Compound	Symmetry	Case	Method	Remark	Result
TiMo6	Fmmm, no. 69	(010) plane strained biaxially by -0.8%	SevenNet-l3i5 (machine-learned potential)	-	energy relative to the unstrained cell 1.351 meV/atom; mean in-plane stress, positive in tension -1.733 GPa
InAlBi2	P-4m2	+0.8% biaxial strain in the (001) plane	LDA	-	energy relative to the unstrained cell 0.770 meV/atom; mean in-plane stress, positive in tension 0.445 GPa
Ag3AuCu2Sn2	Pm, no. 6	+3% (010) biaxial strain, out-of-plane dimension fixed	PW91	doubtful	energy relative to the unstrained cell 17.29 meV/atom
Mg2CdZnSe4	P4/mmm, no. 123	-2.25% (110) biaxial strain, out-of-plane dimension fixed	SevenNet-0 (machine-learned potential)	-	energy relative to the unstrained cell 11.06 meV/atom; mean in-plane stress, positive in tension -3.827 GPa
NaCrTeS4	P2/m, no. 10	under uniaxial strain of -1.5% in the [010] direction	SevenNet-0 (machine-learned potential)	-	energy relative to the unstrained cell 0.721 meV/atom; uniaxial stress, positive in tension -0.643 GPa
wurtzite cadmium monoxide	-	(11-20) plane strained biaxially by +3%	PBEsol	-	energy relative to the unstrained cell 7.519 meV/atom; mean in-plane stress, positive in tension 2.740 GPa
WAl4	Cm, no. 8	(010) plane strained biaxially by +1%	PBE	-	energy relative to the unstrained cell 2.489 meV/atom; mean in-plane stress, positive in tension 2.471 GPa
HgZn5Se6	Pm, no. 6	(001) plane strained biaxially by +1%	Stillinger-Weber (force field)	-	energy relative to the unstrained cell 1.798 meV/atom; mean in-plane stress, positive in tension 1.228 GPa
Sn3Si5	C2/c	-3.6% uniaxial strain along [100]	LDA	-	energy relative to the unstrained cell 12.71 meV/atom; uniaxial stress, positive in tension -4.790 GPa
rock-salt ytterbium(II) selenide	Fm-3m, no. 225	(001) plane strained biaxially by +1%	PET-OMat-S+D3(BJ) (machine-learned potential)	-	energy relative to the unstrained cell 3.261 meV/atom; mean in-plane stress, positive in tension 2.350 GPa
ZnCdGa4O8	F-43m, no. 216	(001) plane strained biaxially by -3%	GFN1-xTB (tight binding)	-	energy relative to the unstrained cell 6.476 meV/atom; mean in-plane stress, positive in tension -3.045 GPa
GeSi5N8	Pm, no. 6	under uniaxial strain of +2% in the [010] direction	GFN1-xTB (tight binding)	-	energy relative to the unstrained cell 4.321 meV/atom; uniaxial stress, positive in tension 6.014 GPa
H2MnFeO4	Pmc2_1, no. 26	under uniaxial strain of -1.5% in the [010] direction	PET-OMat-S (machine-learned potential)	-	energy relative to the unstrained cell 0.843 meV/atom; uniaxial stress, positive in tension -2.086 GPa
Au4In3Sn	Pmm2, no. 25	(010) plane strained biaxially by +3%	PET-OMat-S (machine-learned potential)	-	energy relative to the unstrained cell 4.158 meV/atom; mean in-plane stress, positive in tension 0.906 GPa
Mo3Al5	P4/mmm, no. 123	under +3% shear between [110] and [001]	MACE-MPA-0 (machine-learned potential)	-	energy relative to the unstrained cell 3.012 meV/atom; shear stress 2.130 GPa
LiInO2	R-3m	-1.5% uniaxial strain along [0001]	PET-OMAD-S (machine-learned potential)	-	energy relative to the unstrained cell 0.968 meV/atom; uniaxial stress, positive in tension -1.936 GPa